First-principles data

With BEEF-vdW, we obtain for CsTlCu2Br2Cl2 (C2) an enthalpy of formation of -1.08 eV atom⁻¹. Calculations on InHgKBr6 (No. 149) with PET-OMat-S+D3(BJ) (machine-learned potential) yield an enthalpy of formation of -1.16 eV atom⁻¹. Calculations on RuTaWV (No. 216) with HSE06 (remark: doubtful: it includes the strain energy of another functional's geometry) yield an enthalpy of formation of -0.10 eV atom⁻¹. Calculations on AlGa2In3As6 (No. 21) with r2SCAN+D3(BJ)-ATM yield an enthalpy of formation of -0.42 eV atom⁻¹. Calculations on Zn6AuPdIr4 (No. 139) with optB88-vdW (remark: doubtful: it includes the strain energy of another functional's geometry) yield an enthalpy of formation of -0.34 eV atom⁻¹. Calculations on MoTaV2Si4 (No. 25) with TPSS yield an enthalpy of formation of -0.32 eV atom⁻¹. Calculations on Zr2TiS3Se3 (P3m1) with LDA (remark: doubtful: it includes the strain energy of another functional's geometry) yield an enthalpy of formation of -1.40 eV atom⁻¹. Calculations on GaInSc2N4 (No. 12) with r2SCAN yield an enthalpy of formation of -1.07 eV atom⁻¹. With PET-OMAD-S (machine-learned potential), we obtain for Ga3BP4 (No. 25) an enthalpy of formation of -0.30 eV atom⁻¹. With HSE06, we obtain for Sn2NaAgF6 (No. 146) an enthalpy of formation of -2.18 eV atom⁻¹. Calculations on NaGeAs (No. 160) with N12 yield an enthalpy of formation of -0.22 eV atom⁻¹. Calculations on cubic dititanium carbide with LAK yield an enthalpy of formation of -0.72 eV atom⁻¹. With LDA, we obtain for CaSrSe6 (No. 81) an enthalpy of formation of -0.99 eV atom⁻¹. Calculations on InGa2B2As5 (R3m) with r2SCAN+D3(BJ) yield an enthalpy of formation of -0.02 eV atom⁻¹. Calculations on Y2SiS (No. 166) with r2SCAN yield an enthalpy of formation of -1.61 eV atom⁻¹. Calculations on GaMg2Ag (No. 160) with SOGGA yield an enthalpy of formation of -0.11 eV atom⁻¹. With PET-OMat-S (machine-learned potential), we obtain for Ni9GaGe2 (P-3m1) an enthalpy of formation of -0.29 eV atom⁻¹. Calculations on LiNa2Sb (No. 216) with MACE-MPA-0+D3(BJ) (machine-learned potential) yield an enthalpy of formation of -0.52 eV atom⁻¹. With WC, we obtain for Au2Zr (No. 139) an enthalpy of formation of -0.62 eV atom⁻¹. With r2SCAN, we obtain for NbCu3Se2Te2 (No. 35) an enthalpy of formation of -0.49 eV atom⁻¹. Calculations on La2GaZn2Ge (P-6m2) with HSE06 (remark: doubtful: it includes the strain energy of another functional's geometry) yield an enthalpy of formation of -0.66 eV atom⁻¹. Calculations on Fr2K2OI2 (I4/mmm) with r2SCAN yield an enthalpy of formation of -1.56 eV atom⁻¹. With PBEsol, we obtain for Fe3PbSi2 (P-6m2) an enthalpy of formation of 0.03 eV atom⁻¹. With PBEsol+D3(BJ), we obtain for HgZn3Mg2O6 (No. 5) an enthalpy of formation of -1.67 eV atom⁻¹. With SCAN, we obtain for Zn2Cd6Se5Te3 (No. 156) (remark: doubtful: it includes the strain energy of another functional's geometry) an enthalpy of formation of -0.59 eV atom⁻¹. With r2SCAN, we obtain for AuCuBaF6 (No. 5) an enthalpy of formation of -2.33 eV atom⁻¹. Calculations on Ca4As2ClBr (P2/m) with HSE06 yield an enthalpy of formation of -1.75 eV atom⁻¹. Calculations on Cd6Se2TeS3 (No. 1) with PET-MAD-S 1.6 (machine-learned potential) yield an enthalpy of formation of -0.75 eV atom⁻¹. With r2SCAN, we obtain for NbP4 (No. 15) an enthalpy of formation of -0.42 eV atom⁻¹. Calculations on Zn3MgSi2O8 (No. 8) with SevenNet-0+D3(BJ) (machine-learned potential) yield an enthalpy of formation of -2.13 eV atom⁻¹. Calculations on Mg2CdZnTeSe3 (Pmm2) with vdW-DF3-opt1 yield an enthalpy of formation of -0.85 eV atom⁻¹. Calculations on LiNaSe (No. 216) with r2SCAN+D3(BJ) yield an enthalpy of formation of -1.30 eV atom⁻¹.